1. alpha-gallium nitride, nearest-neighbor Fe_{Ga}–As_{N} pair, charge +1, spin 2, about C3v symmetry, nucleus: Ga with 4 N at 1.92 to 1.98 Å, 2.85 Å from the atom with the most spin, mean of 3 alike: r2SCAN on HSE06 geometries (remark: may be spin-contaminated; the isotropic part lacks core polarization; in a test radical the isotropic part was over 25% off the all-electron value) gallium-69 contact hyperfine constant 5.58 MHz, b(⁶⁹Ga) (axial hf term, A∥ = a + 2b) 0.80 MHz